Computed values

Calculations on P6_3mc ZnO with a substitutional Hf_Zn concentration of 8.8×10²⁰ cm⁻³ (2.08% of Zn sites) (neutral dopants in a periodic supercell, undoped r2SCAN lattice parameters, without SOC) with LAK on r2SCAN geometries (remark: not checked against measurements) yield a number of free electrons per dopant of 2.
With r2SCAN+rVV10, we obtain for the reaction [C5H7O2]* + HfCpCl3 → Cl* + [C5H7O2]Hf(C5H5)Cl2 (HfCpCl3 = trichloro(cyclopentadienyl)hafnium) at a full inhibitor layer of acetylacetone (enol) (bound by Hacac + NH2* → C5H7O2* + NH3; 3.4 per nm²), less one molecule per cell, on a-Si₃N₄ with 4.3 NH₂/nm² and 4.3 NH/nm² (A = 1.16 nm² per cell) (remark: one patch of a glass that a learned potential made; the slab has a lower form) a Bader charge of the reacting Si atom at the transition state of 3.20 e, a Bader charge of the reacting O atom at the transition state of -1.36 e, a Bader charge of the reacting Hf atom at the transition state of 2.41 e and a Bader charge of the reacting Cl atom at the transition state of -0.73 e.
With ωB97M-V/SMD//B3LYP-D4 with no outer waters, we obtain for the aqueous conversion of [PbCl(H2O)3]⁺ (distorted seesaw, singlet) to [PbCl(H2O)4]⁺ (square pyramidal, singlet) (water gained or lost referenced to the liquid) (remark: not checked against measurements) a standard Gibbs energy change at 25 °C of 6.5 kJ/mol.
With r2SCAN+rVV10, we obtain for the Zr_Nb defect at the (11-20) 180° domain wall in R3c LiNbO₃ (Y-type domain wall, defect charge -1, position (0, 0, 0) referred to the paraelectric parent's rhombohedral cell, one defect per 82 Å² in the wall plane) a shortest bond of Zr (at its best place at the wall) of 2.03 Å, a Bader charge of Zr (at its best place at the wall) of 2.70 e, a shortest bond of Zr (in its preferred domain) of 2.01 Å and a Bader charge of Zr (in its preferred domain) of 2.68 e.
With r2SCAN+rVV10//rev-vdW-DF2, we obtain for Si(CH₃)₃(OC(CH₃)(CHC(CH₃)(O)))* → acac* + Si(CH₃)₃* on Ir(111) (acac: acetylacetonate) (remark: not checked against measurements) a reaction energy (each species adsorbed separately) of -0.04 eV.
With r2SCAN-D4//ωB97X-D3(BJ), we obtain for the gas-phase reaction Al(CH3CH(CH3)O)(CH3)2 + HOSiH2OSiH2OH → Al(OSiH2OSiH2OH)(CH3CH(CH3)O)(CH3) + CH4 (path: direct proton transfer from the second OH; second reactant: a molecular model of a pair of neighbouring silanols; surface modeled: silica) (remark: not checked against measurements) a transition-state enthalpy at 298 K (relative to the separated reactants, singlet path, step 2 of 2) of -161.7 kJ/mol.
With B2GP-PLYP-D3(BJ)//ωB97X-D3(BJ), we obtain for gaseous IrI3 (name: iridium triiodide) (remark: not checked against measurements; a ground state's spin is unsure; spin-contaminated; probably a little low, as the bonds to iodine come out too short) a vertical electron affinity of 2.50 eV.
With scalar-relativistic Hartree-Fock, we obtain for an isolated Cu⁰–Pb⁰ atom pair (lowest electronic state found, relative to the separated-atom limit) (remark: not checked against measurements; lacks spin-orbit coupling, which matters here) an interaction energy (1 Å apart) of 202.8 eV, an interaction energy (1.1 Å apart) of 128.3 eV, an interaction energy (1.2 Å apart) of 80.92 eV, an interaction energy (1.3 Å apart) of 51.47 eV, an interaction energy (1.4 Å apart) of 32.97 eV and an interaction energy (1.5 Å apart) of 21.20 eV.
With r²SCAN, we obtain for intact In–O bond near the amorphous HfO₂/amorphous InGaZn₄O₇ interface (0.7 Å into the amorphous InGaZn4O7 from interface 2, total charge 0, reaction: among the atoms of In-O + H2O, a step that breaks Zn-O, O-Hf, Hf-O, Hf-O and O-H and forms In-O, Zn-O, Hf-O and O-H) (remark: one path at one site in one model; not checked against measurements) an energy of the initial state relative to the neutral site alone and H2O in the gas of -0.43 eV and an energy of the final state relative to the neutral site alone and H2O in the gas of -0.41 eV.
Calculations on a C atom (bonded to 3 H and Si; one of 3 alike) of intact adsorbed trimethyl(pyrrolidino)silane on hydroxylated monoclinic HfO2(-111), with 2.3 terminal OH and 2.3 bridging OH per nm² (coverage 0.76 per nm²) with r2SCAN+rVV10 yield a bond length C-H of 1.09 Å, a bond length C-Si of 1.87 Å and a height above the adsorbate-free surface's top heavy atom of 1.4 Å.
With transition-state theory on optB88-vdW//r2SCAN+rVV10, we obtain for the reaction Hf(NMe2)4 → Hf(NMe2)3* + NMe2* (Hf(NMe2)4 = tetrakis(dimethylamido)hafnium) at a full inhibitor layer of benzaldehyde (bound by benzaldehyde → C7H5O* + ½ H2; 2.5 per nm²), less one molecule per cell, on bare Ru(0001) (1.57 nm² cell, gas at 10 Pa) (remark: not checked against measurements; the inhibitors move aside, over an unknown barrier; with estimated vibrations) a log10 of the net rate per site in s⁻¹, ignoring competing reactions (150 °C) of -10.2, a log10 of the net rate per site in s⁻¹, ignoring competing reactions (250 °C) of -9.5 and a log10 of the net rate per site in s⁻¹, ignoring competing reactions (350 °C) of -9.0.
With ωB97M-V//ωB97X-D3(BJ), we obtain for gaseous InMe2(SiH3) (name: dimethyl(silyl)indium) a Si 3p share of the orbital emptied by vertical ionization of 40 %, a C 2p share of the orbital emptied by vertical ionization of 24 %, a In 5p share of the orbital emptied by vertical ionization of 15 %, a H 1s share of the orbital emptied by vertical ionization of 10 %, a share of the orbital emptied by vertical ionization that lies outside the free atoms' occupied shells of 4 % and a root-mean-square radius of the orbital emptied by vertical ionization of 2.2 Å.
With RPBE//rev-vdW-DF2, we obtain for bond cleavage in CH₄* yielding CH₃* and H* on the Mo/N-terminated (001) facet of β-phase Mo₂N (remark: the reactant is unbound in this method, so this means little) an activation barrier from the adsorbed reactant of 0.90 eV.
Calculations on Ti_Cu in a-Cu₅₀Ta₅₀ (unweighted average over sites) with RPBE on r2SCAN geometries (remark: not checked against measurements; a learned potential made the glass; some hops differ from the host atom's; only 2 sites gave a value; sites were chosen for an easy hop of the host's atom) yield a binding energy to a neighbouring Cu vacancy (positive if they attract) of 0.46 eV.
With HSE06, we obtain for arsenic on the oxygen site in monoclinic zirconium(IV) oxide (charge +2, spin 1/2, on the O site with 3 Zr at a mean 2.09 Å, about C1 symmetry, nucleus: O with 4 Zr at 2.14 to 2.31 Å, 2.81 Å from the atom with the most spin) (remark: this charge is never the stable one) an isotropic ¹⁷O hyperfine coupling a of -18.1 MHz, an axial ¹⁷O hyperfine coupling b (A∥ = a + 2b) of -6.14 MHz, a quadrupole coupling eQVzz/h of ¹⁷O of 0.67 MHz, a field-gradient asymmetry η of 0.88, a net spin on the atom (in its Voronoi cell) of 0.045 electrons and a net s spin on the atom (in its PAW sphere) of 0.002 electrons.
Calculations on the reaction WCl₅(OH₂)(g) + e⁻ → WCl₅⁻(g) + H₂O⁺(g) + e⁻ with ωB97M-V//ωB97X-D3(BJ) (remark: not checked against measurements) yield a thermochemical threshold energy at 0 K of 9.54 eV.
Calculations on a surface Ti atom (bonded to 5 N, and to N of the adsorbate; 0.2 Å below the adsorbate-free surface's top heavy atom) beside reacted trisilylamine (rearranged) on clean TiN(100) surface (coverage 0.86 × 10¹⁴ cm⁻²) with RPBE ΔSCF on r2SCAN+rVV10 geometries (remark: its lab check passed, but had no case like this; other products may be lower) yield a core-level Ti 2p3/2 binding-energy shift (relative to the substrate's own line) of -0.13 eV.
Calculations on tetrakis(dimethylamido)hafnium adsorbed on a full inhibitor layer of (dimethylamino)trimethylsilane (bound by SiMe3(NMe2) + H* → SiC3H9* + C2H7N; 3.9 per nm²) on amorphous Ta2O5 with 4.7 OH per nm² (1.27 nm² cell, gas at 10 Pa) with transition-state theory on HSE06-D3(BJ)//r2SCAN+rVV10 (remark: not checked against measurements; one patch of a glass that a learned potential made; the slab has a lower form; with estimated vibrations) yield a log10 of the equilibrium fractional coverage by the intact molecule, ignoring reactions (250 °C) of -8.7.
With r2SCAN+rVV10, we obtain for tetragonal (P4mm) PbTiO₃(001) sandwiched between short-circuited V(001) electrodes (16 cation planes thick, ending in TiO2 below and PbO above, bcc V strained to fit the film, abrupt single-domain model, polarized toward the top interface, planes counted from the interface that the polarization points away from) (remark: not checked against measurements; the electrode is strained by up to 7.9%) an out-of-plane polar cation-anion offset in cation plane 7 of 0.36 Å, an out-of-plane polar cation-anion offset in cation plane 8 of 0.51 Å, an out-of-plane polar cation-anion offset in cation plane 9 of 0.36 Å, an out-of-plane polar cation-anion offset in cation plane 10 of 0.51 Å, an out-of-plane polar cation-anion offset in cation plane 11 of 0.36 Å and an out-of-plane polar cation-anion offset in cation plane 12 of 0.50 Å.
Calculations on an adlayer of NH on Co(0001) (0.85 nm² cell) with optB88-vdW//rev-vdW-DF2 (remark: not checked against measurements; lies above a mixture of thinner and denser layers in rev-vdW-DF2) yield a mean formation energy per adsorbate (10.6 per nm², against NH3(g) and H2(g)) of -0.08 eV.
Calculations on chlorine atom replacing aluminum at the Σ3 [1-10](111) symmetric tilt grain boundary in NiAl of CsCl type (solute coverage of one atom per 0.57 nm²) with r²SCAN (remark: not checked against measurements) yield a segregation energy from a substitutional site in bulk NiAl (negative if bound) (most stable site) of -1.01 eV.
With ωB97X-D3(BJ), we obtain for gaseous Hf(OB(OSiH3)2)I3 a dipole moment of 4.18 D.
With r2SCAN+rVV10, we obtain for a bilayer of WSSe (Se-W-S from the bottom) on MoSSe (Se-Mo-S from the bottom) with its upper layer shifted 5/6 of the cell's long diagonal from AbA AbA stacking (sites lettered from the bottom, anions in capitals, strained to a common lattice, AbA BcB is at 1/3) (remark: not checked against measurements) an energy relative to AbA BcB stacking of 39.60 meV per unit cell, an interlayer spacing between the facing atomic planes of 3.529 Å and an electrostatic potential step (vacuum above minus below) of -1361.8 mV.
Calculations on polar o-HfO₂ co-doped on the cation sublattice with Lu (12.5%) and Ta (12.5%) (zero external stress, random alloy modelled by one Hf₂₄Lu₄Ta₄O₆₄ SQS) with GGA-PBEsol (remark: not checked against measurements) yield a lattice constant a of 5.233 Å, a lattice constant b of 5.024 Å and a lattice constant c of 5.052 Å.
With ωB97M-V/C-PCM//B3LYP-D4, we obtain for Si–Si bond scission by OH⁻ in water for the silicon model cluster SiH₂(OH)–Si(OH)₃ (3 additional explicit water molecules, 1 M etchant, associative mechanism) (remark: this method missed its lab check) a Gibbs energy barrier at 25 °C (largest rise from the reactants or any minimum reached first) of 46.3 kJ/mol and a log10 of the Eyring rate per bond in s⁻¹ (25 °C, 1 mol/L of etchant) of 4.7.
Calculations on the reaction SiH4(g) → SiH3* + H* (dissociative adsorption) at the two atoms of one dimer (bare Si and bare Si) on otherwise Cl-covered Si(001)-2×1 (2.36 nm² cell) with r2SCAN+rVV10 yield a Si-Si distance at the transition state (a bond that the reaction forms) of 2.84 Å, a H-Si distance at the transition state (a bond that the reaction forms) of 1.58 Å, a Si-H distance at the transition state (a bond that the reaction breaks) of 1.76 Å and a lower bound on the transition state's imaginary frequency of 196 cm-1.
Calculations on hydrogen transfer from adsorbed CH₃C(CH₃)CH₃ to the N-terminated ε-TaN(10-11) surface to form adsorbed CH₃C(CH₂)CH₃ with harmonic transition-state theory on rev-vdW-DF2 (remark: this method missed its lab check on barriers) yield a log10 of the forward rate constant in s⁻¹ (200 °C) of 12.6, a log10 of the forward rate constant in s⁻¹ (300 °C) of 12.7, a log10 of the forward rate constant in s⁻¹ (400 °C) of 12.8 and a log10 of the backward rate constant in s⁻¹ (300 °C, per site at unit coverages) of 1.9.
With r2SCAN+rVV10, we obtain for ZnEt2 adsorbed on bare Si0.5Ge0.5(100), with buckled dimers (p(2×2)) (molecularly adsorbed at 0.82 per nm²) (remark: one random arrangement of the alloy; at best metastable, as a reacted form is lower in r2SCAN+rVV10) a deformation energy of the surface of 0.03 eV, a deformation energy of the adsorbate of 0.06 eV, an interaction energy of the deformed adsorbate and surface of -0.92 eV and a nonlocal dispersion term of the adsorption energy of -0.43 eV.
With r2SCAN-D4//ωB97X-D3(BJ), we obtain for gaseous RuCl2(NH2) (name: amidodichlororuthenium) (remark: not checked against measurements) a vertical ionization energy of 8.32 eV, an adiabatic ionization energy of 8.24 eV, a vertical electron affinity of 1.68 eV, an adiabatic electron affinity of 2.35 eV and an anion vertical detachment energy of 2.55 eV.
With transition-state theory on rev-vdW-DF2//r2SCAN+rVV10, we obtain for the reaction Mo(cht)(CO)3 → C10H7MoO3* + H* (by C-H scission; Mo(cht)(CO)3 = tricarbonyl(cycloheptatriene)molybdenum) at a full inhibitor layer of (dimethylamino)trimethylsilane (bound by SiMe3(NMe2) → SiC5H14N* + ½ H2; 2.0 per nm²) on W(110) (clean surface) (1.48 nm² periodic slab, gas held at 10 Pa) (remark: not checked against measurements; the inhibitors move aside, over an unknown barrier; with estimated vibrations) a Arrhenius activation energy of the reaction from the adsorbed state (250 °C) of 1.23 eV, a log10 of the rate constant of the reaction from the adsorbed state in s⁻¹ (250 °C) of -2.5, a log10 of the reverse rate constant in s⁻¹ (250 °C) of 4.1 and a log10 of the reaction probability per collision (250 °C) of -16.3.
With scalar-relativistic PBE0, we obtain for an isolated Te⁰–Os⁰ atom pair (lowest electronic state found, relative to the separated-atom limit) (remark: not checked against measurements; lacks spin-orbit coupling, which matters here) an interaction energy (2 Å apart) of -0.270 eV and an interaction energy (2.2 Å apart) of -2.709 eV.
With ωB97M-V//ωB97X-D3(BJ), we obtain for the gas-phase dissociative electron attachment e⁻ + Ta(NEt)Br3 → TaBr3 + NEt⁻ (remark: not checked against measurements; a ground state's spin is unsure) a thermochemical threshold energy at 0 K of 5.92 eV.